With r²SCAN with semicore states, we obtain for an O atom (bonded to 2 Ga and 1 Zn at 1.83 to 1.99 Å) (the lower in coupling of 2 such) in a-Ga-Zn-O (cation ratio Ga:Zn = 2:1) (melt-quench model no. 1, without defects) (remark: such values missed their lab check; a learned potential made the glass; the sign means little, as η is near 1) a quadrupole coupling C_Q of ¹⁷O of -4.86 MHz.
Calculations on an O atom (bonded to 2 In and 2 Zn; 3.25 Å from the defect) at interstitial H (charge -1; as H on metal; nearest metals Zn at 1.6 Å, In at 1.9 Å, In at 2.4 Å, In at 3.1 Å and In at 3.2 Å) in amorphous In-Ga-Zn oxide (In:Ga:Zn = 4:2:3) with DFT-r2SCAN (remark: such values missed their lab check; a learned potential made the glass; usually not the lowest form at this charge; includes a lasting rearrangement of the glass) yield a quadrupole coupling C_Q of ¹⁷O of 2.94 MHz and a field-gradient asymmetry η of 0.40.
Calculations on an O atom (bonded to 2 In, 1 Ga and 1 Zn; 2.72 Å from the defect) at an O vacancy holding one H (charge +1; as H on metal; the missing O was bonded to 3 In and 1 Ga; nearest metals Ga at 2.1 Å, In at 2.2 Å, In at 2.3 Å, In at 2.6 Å and Zn at 3.6 Å) in a-InGaZnO (In:Ga:Zn = 3:2:1) with LAK on r²SCAN geometries (remark: such values missed their lab check; a learned potential made the glass) yield a quadrupole coupling C_Q of ¹⁷O of -2.92 MHz.
With LAK on r²SCAN geometries, we obtain for an O atom (bonded to 2 In and 1 Ga; 3.59 Å from the defect) at interstitial H (charge -1; as H on metal; nearest metals In at 1.8 Å, In at 2.2 Å, In at 2.5 Å, In at 3.0 Å and In at 3.1 Å) in a-In-Ga-O (cation ratio In:Ga = 3:1) (remark: such values missed their lab check; a learned potential made the glass; usually not the lowest form at this charge) a quadrupole coupling C_Q of ¹⁷O of 5.34 MHz.
Calculations on an O atom (bonded to 1 In and 3 Zn; to 1 In and 2 Zn without the defect; 2.57 Å from the defect) at interstitial H (charge -1; as H on metal; nearest metals In at 1.8 Å, Ga at 2.7 Å, Zn at 2.9 Å, Ga at 2.9 Å and In at 2.9 Å) in amorphous InGaZnO₄ cooled from the melt at 3 K/ps with HSE06 on r²SCAN geometries (remark: such values missed their lab check; a learned potential made the glass; usually not the lowest form at this charge; includes a lasting rearrangement of the glass) yield a quadrupole coupling C_Q of ¹⁷O of -1.75 MHz.
Calculations on an O atom (bonded to 2 Ga and 1 Zn; to 3 Ga and 1 Zn without the defect; 2.51 Å from the defect) at an O vacancy holding two H (charge +2; as one H on metal and a hydroxyl; the missing O was bonded to 2 Ga and 2 Zn; nearest metals Ga at 1.8 Å, Zn at 2.2 Å, Ga at 2.3 Å, Zn at 2.5 Å and Ga at 3.2 Å) in a-Ga-Zn-O (cation ratio Ga:Zn = 5:1) with DFT-r2SCAN (remark: such values missed their lab check; a learned potential made the glass) yield a quadrupole coupling C_Q of ¹⁷O of 5.47 MHz and a field-gradient asymmetry η of 0.41.
With DFT-r2SCAN, we obtain for an O atom (bonded to 2 In and 1 Ga at 1.82 to 2.14 Å) in a-In-Ga-O (cation ratio In:Ga = 1:1) (melt-quench model no. 2, without defects) (remark: such values missed their lab check; a learned potential made the glass) a quadrupole coupling C_Q of ¹⁷O of 5.73 MHz and a field-gradient asymmetry η of 0.35.
With DFT-r2SCAN, we obtain for an O atom (bonded to 3 In; 2.97 Å from the defect) at interstitial H (charge -1; as a hydroxyl; nearest metals Zn at 2.5 Å, In at 2.7 Å, In at 2.8 Å, Ga at 2.9 Å and Zn at 2.9 Å) in a-InGaZnO (In:Ga:Zn = 2:2:1) (remark: such values missed their lab check; a learned potential made the glass; it may ionize in a larger cell; metals trap two of the electrons, and in HSE06 such forms are almost never as stable as charge +1; includes a lasting rearrangement of the glass) a quadrupole coupling C_Q of ¹⁷O of 5.99 MHz and a field-gradient asymmetry η of 0.43.